First-principles data

Task: estimate the scalar-relativistic LDA result for an isolated neutral V–V atom pair (lowest state found, referenced to the free atoms) (remark: not checked against measurements).
Answer: interatomic potential at 1.1 Å 23.79 eV, interatomic potential at 1.2 Å 10.21 eV, interatomic potential at 1.3 Å 2.369 eV, interatomic potential at 1.4 Å -1.920 eV, interatomic potential at 1.5 Å -4.060 eV and interatomic potential at 1.6 Å -4.758 eV

Task: estimate the r2SCAN+rVV10 result for the etch step (*O)2SiF2 + HF(g) + NH3(g) → (*O)SiF3 + *OH + NH3(g) (HF breaking the Si-O back bond, with NH3 as the proton's relay; once the site has reacted with 1 HF) on amorphous SiO2 slab with an areal density of 4.1 OH per nm² (one Si at the site coordinated before the step to F at 1.57 and 1.58 Å and O at 1.59 and 1.61 Å, 1.45 nm² simulation cell) (remark: one patch of a glass that a learned potential made; one site of one small amorphous model; the surface is metastable, as it has a lower form).
Answer: r(Si–F) for the newly formed bond, product 1.57 Å and r(O–H) for the newly formed bond, product 0.97 Å

Task: estimate the DFT (r2SCAN) result for an O atom (bonded to 2 In and 2 Zn; 3.50 Å from the defect) at interstitial H (charge +1; as a hydroxyl; nearest metals Zn at 2.2 Å, Zn at 2.6 Å, In at 2.6 Å, In at 2.7 Å and In at 2.8 Å) in amorphous In-Ga-Zn-O (In:Ga:Zn = 4:2:3) (remark: such values missed their lab check; a learned potential made the glass).
Answer: ¹⁷O NMR quadrupolar coupling parameter C_Q 1.50 MHz and η (EFG) 0.75

Q: What does ωB97X-D3(BJ) give for gaseous AlBr3(SMe2)⁻ (doublet, in loosely held pieces, anion of: tribromo(dimethyl sulfide)aluminium)?
A: The ZPE is 2.008 eV.

Q: What does DD-r2SCAN give for the Cl–vacancy complex (Cl_O–V_O) in alpha-alumina in R-3c, #167 (most stable geometry for each charge state) (remark: the pair may not be bound; its two charges lie on unlike sites or axes; not checked against measurements)?
A: The (+2/+1) level relative to the valence band maximum is 4.73 eV, the pressure coefficient of the (+2/+1) transition level relative to the valence band maximum is -18 meV/GPa and the pressure coefficient of the depth of the (+2/+1) charge transition level below the conduction band edge is 69 meV/GPa.

Task: estimate the r2SCAN+SOC result for fully lithiated graphite (C6Li) (remark: not checked against measurements).
Answer: (ρ₀λ)_a, constant mean free path 9.39 ×10⁻¹⁶ Ω m², (ρ₀λ)_c, constant mean free path 40.5 ×10⁻¹⁶ Ω m² and directionally averaged resistivity–mean free path product, constant-λ approximation 12.6 ×10⁻¹⁶ Ω m²

Task: estimate the scalar-relativistic LDA result for an isolated system of one neutral strontium atom and one neutral palladium atom (lowest state found, referenced to the free atoms) (remark: not checked against measurements).
Answer: interatomic potential at 0.7 Å 858.9 eV, interatomic potential at 0.8 Å 520.0 eV, interatomic potential at 0.9 Å 311.7 eV, interatomic potential at 1 Å 188.4 eV, interatomic potential at 1.1 Å 115.6 eV and interatomic potential at 1.2 Å 71.51 eV

Q: What does scalar-relativistic CCSD(T) give for an isolated system of one neutral zirconium atom and one neutral rhenium atom (lowest electronic state found, head-on collision, vs. center-of-mass energy) (remark: not checked against measurements; lacks spin-orbit coupling, which matters here)?
A: The distance of closest approach at 1 eV is 1.708 Å, the distance of closest approach at 3 eV is 1.653 Å, the distance of closest approach at 10 eV is 1.536 Å, the distance of closest approach at 30 eV is 1.377 Å and the distance of closest approach at 100 eV is 1.156 Å.

Q: What does rev-vdW-DF2 give for Ru(cyclo[CCHCHCHCH])Cp adsorbed on Ru(10-15)?
A: The q_Bader(ads) is -0.62 e, the ΔΦ upon adsorption (1 adsorbate per 1.69 nm²) is -0.62 eV and the harmonic ν_max of the adsorbate is 3120 cm⁻¹.

Task: estimate the RPBE result for C2H4 adsorbed on the bare (110) facet of Ta (coverage 0.81 per nm², reacted: split into C2H2 (on Ta) and 2 × H (on Ta), 2 C-H bonds opened) (remark: the same calculation in r2SCAN+rVV10 missed its lab check; other products may be lower).
Answer: ΔE_ads, reactive, from the gas phase (exothermic < 0) -3.23 eV

Q: What does PBE0-D3(BJ)//ωB97X-D3(BJ) give for the gas-phase dissociative ionization e⁻ + Ru(OH)3 → Ru(OH)2⁺ + OH + 2 e⁻ (remark: not checked against measurements; a ground state's spin is unsure)?
A: The thermochemical onset at 0 K is 11.58 eV.

Q: What does B2GP-PLYP-D3(BJ)//ωB97X-D3(BJ) give for the gas-phase dissociative electron attachment e⁻ + Ti(OiPr)2 → Ti(OiPr) + OiPr⁻ (remark: not checked against measurements; a ground state's spin is unsure)?
A: The thermochemical onset at 0 K is 3.44 eV.

Q: What does DFT (r2SCAN) give for the Si vacancy on Si-terminated C49 ZrSi2(021) (ideal cut) (remark: this method missed its lab check on pure metals' adatoms; another, rearranged cut of this plane is lower; this ideal face wouldn't be stable in equilibrium)?
A: The migration barrier along [100] is 0.95 eV, the E_f + Em, diffusion ∥ [100], stoichiometric, 300 °C is 1.32 eV, the migration barrier along [100] relative to the lowest metastable state on the path is 0.65 eV, the diffusion barrier Em perpendicular to [100] is 1.96 eV and the activation energy for diffusion perpendicular to [100] (formation + migration), stoichiometric crystal at 300 °C is 2.33 eV.

Task: estimate the DFT (r2SCAN) result for one He atom captured by the Al monovacancy in tetragonal copper dialuminide in I4/mcm, #140 (He next to 9 Al and 4 Cu, including the vacancy's formation, He taken from He gas, removed Al referred to the pure element) (remark: not checked against measurements).
Answer: energy of solution ΔE_sol (ZPE not included) 2.24 eV and ZPE-corrected solution energy 2.31 eV

Q: What does optB88-vdW//rev-vdW-DF2 give for *Mo(HBr)(NH2)Br3 → *Mo(NH2)Br3 + *HBr on β-Mo2N(001) (Mo/N-terminated) (remark: the same calculation in rev-vdW-DF2 missed its lab check)?
A: The activation energy (Ea) relative to the adsorbed reactant state is 0.21 eV.

Q: What does rev-vdW-DF2 give for the (20-21) face of hexagonal palladium silicide in P-62m, #189 (outer planes as cut: Si/Pd/Pd/Pd at depths of 0.0/0.1/0.7/1.4 Å) (remark: not checked against measurements; the surface reconstructs far from this termination)?
A: The workfunction is 4.89 eV.
When Pd2Si (P-62m) is measured, the work function is 5.1 eV.